Calculated properties

- CaBiO3 (R3): r2SCAN highest lattice vibrational frequency 574 1/cm, frequency of the uppermost LO branch as q → 0 566 1/cm, mean vibrational frequency 277 1/cm, Θ_D from the first moment of the phonon DOS 532 K, widest gap in the phonon density of states 29 1/cm, ZPE 51.6 meV atom⁻¹
- scandium oxide (R-3c): r2SCAN highest lattice vibrational frequency 729 1/cm, frequency of the uppermost LO branch as q → 0 729 1/cm, mean vibrational frequency 368 1/cm, Θ_D from the first moment of the phonon DOS 707 K, widest gap in the phonon density of states 0 1/cm, ZPE 68.5 meV atom⁻¹
- CaRuO4 (P-1): r2SCAN highest lattice vibrational frequency 855 1/cm, mean vibrational frequency 357 1/cm, Θ_D from the first moment of the phonon DOS 685 K, widest gap in the phonon density of states 240 1/cm, ZPE 66.4 meV atom⁻¹, constant-volume specific heat capacity at 298 K 0.559 kJ/(kg K)
- Nd4MnOSe6 (P6_3mc): r2SCAN highest lattice vibrational frequency 405 1/cm, frequency of the uppermost LO branch as q → 0 405 1/cm, mean vibrational frequency 143 1/cm, Θ_D from the first moment of the phonon DOS 275 K, widest gap in the phonon density of states 167 1/cm, ZPE 26.6 meV atom⁻¹
- TiCuGe (Pnma): r2SCAN highest lattice vibrational frequency 289 1/cm, mean vibrational frequency 191 1/cm, Θ_D from the first moment of the phonon DOS 367 K, widest gap in the phonon density of states 0 1/cm, ZPE 35.5 meV atom⁻¹, constant-volume specific heat capacity at 298 K 0.376 kJ/(kg K)
- scheelite-type barium tungstate (I4_1/a): r2SCAN highest lattice vibrational frequency 942 1/cm, mean vibrational frequency 341 1/cm, Θ_D from the first moment of the phonon DOS 653 K, widest gap in the phonon density of states 410 1/cm, ZPE 63.4 meV atom⁻¹, constant-volume specific heat capacity at 298 K 0.300 kJ/(kg K)
- NaZnSiO3(OH) (P2_12_12_1): r2SCAN highest lattice vibrational frequency 2924 1/cm, frequency of the uppermost LO branch as q → 0 2924 1/cm, mean vibrational frequency 561 1/cm, Θ_D from the first moment of the phonon DOS 1076 K, widest gap in the phonon density of states 1569 1/cm, ZPE 104.3 meV atom⁻¹
- pseudobrookite ferric titanate: r2SCAN+U highest lattice vibrational frequency 822 1/cm, frequency of the uppermost LO branch as q → 0 822 1/cm, mean vibrational frequency 371 1/cm, Θ_D from the first moment of the phonon DOS 712 K, widest gap in the phonon density of states 0 1/cm, ZPE 69.0 meV atom⁻¹
- Li2ZnGeO4 (Pmn21): r2SCAN highest lattice vibrational frequency 803 1/cm, frequency of the uppermost LO branch as q → 0 803 1/cm, mean vibrational frequency 405 1/cm, Θ_D from the first moment of the phonon DOS 776 K, widest gap in the phonon density of states 70 1/cm, ZPE 75.3 meV atom⁻¹
- MgMnV(PO4)2F2 (P-1): r2SCAN+U highest lattice vibrational frequency 1180 1/cm, frequency of the uppermost LO branch as q → 0 1180 1/cm, mean vibrational frequency 454 1/cm, Θ_D from the first moment of the phonon DOS 872 K, widest gap in the phonon density of states 196 1/cm, ZPE 84.5 meV atom⁻¹
- HfTiF6 (R-3m): r2SCAN+U highest lattice vibrational frequency 643 1/cm, mean vibrational frequency 258 1/cm, Θ_D from the first moment of the phonon DOS 495 K, widest gap in the phonon density of states 128 1/cm, ZPE 48.0 meV atom⁻¹, constant-volume specific heat capacity at 298 K 0.499 kJ/(kg K)
- ordered Ba0.5Ca1.5Ge (Pmc2_1): r2SCAN highest lattice vibrational frequency 220 1/cm, frequency of the uppermost LO branch as q → 0 219 1/cm, mean vibrational frequency 126 1/cm, Θ_D from the first moment of the phonon DOS 241 K, widest gap in the phonon density of states 0 1/cm, ZPE 23.3 meV atom⁻¹